{"compound": "SnSiO4", "space_group": "No. 7", "method": "SevenNet-0 (machine-learned potential)", "bulk elastic modulus [GPa]": 20}
{"compound": "BaAu2InSn", "system": "thin film exposing the (100) face, about 9 Å thick, with silver in place of the outermost gold", "method": "DFT-PBEsol", "remark": "doubtful", "average DOS within approximately ±0.2 eV of the Fermi level [states/eV per atom]": 0.461}
{"compound": "Cd2HgS3", "space_group": "Imm2", "method": "PET-OMAD-S (machine-learned potential)", "average volume per atom [A^3/atom]": 25}
{"compound": "Cu2GeTe3", "space_group": "No. 8", "method": "DFT-PBEsol", "lattice parameter a [Å]": 7.247, "lattice parameter b [Å]": 12.56, "lattice parameter c [Å]": 4.274}
{"compound": "Sc2InAl2N5", "space_group": "No. 44", "system": "neutral Al vacancy (site 2 of 2), 50-atom host supercell", "method": "DFT-r2SCAN", "remark": "doubtful: the moment doesn't fit the electron count, so bands are partly filled on this k-mesh", "net spin magnetic moment per cell [Bohr magnetons]": 2.843, "maximum local spin moment [Bohr magnetons]": 0.510}
{"compound": "La3Pd4", "space_group": "No. 148", "method": "mBEEF", "average DOS within approximately ±0.4 eV of the Fermi level [states/eV per atom]": 0.579}
{"compound": "HfZr2S6", "space_group": "No. 162", "system": "atomically thin sheet, 1-layer slab", "method": "rev-vdW-DF2", "E_form [eV/atom]": -1.6}
{"compound": "(1 0 0)-oriented BaAu4As2 surface", "space_group": "No. 12", "system": "film 4.0 angstroms in thickness", "method": "DFT-HSE06", "average DOS within approximately ±0.2 eV of the Fermi level [states/eV per atom]": 0.301}